Computed values

| Formula | Space group | System | Theory | Remark | Result |
|---|---|---|---|---|---|
| CaInVF6 | P312 | neutral Xe interstitial, 27-atom cell | HSE06 hybrid DFT | doubtful | calculated largest E_g near the Fermi energy 2.849 eV |
| Rb2PdHg2Cl8 | C2/m | substitutional S impurity at the Cl site (S_Cl) (1-fold site), 1 in 16 | HSE06 hybrid DFT | - | calculated largest E_g near the Fermi energy 1.991 eV; calculated highest occupied to lowest unoccupied eigenvalue gap 1.991 eV; net spin magnetic moment per cell 1 Bohr magnetons; maximum local spin moment 0.401 Bohr magnetons |